First-principles data

Task: estimate the harmonic transition-state theory on RPBE//rev-vdW-DF2 result for SiH₂I₂* → SiH₂I* + I* on Ni/Si-terminated NiSi(111) with 5.2 I/nm² preadsorbed (1.16 nm² of surface per periodic cell) (remark: it may split as it lands; the surface itself rearranges; the reactant is unbound in this method, so this means little).
Answer: log10 k_f(200 °C) in s⁻¹ -13.0, log10 k_f(300 °C) in s⁻¹ -8.6 and log10 k_f(400 °C) in s⁻¹ -5.5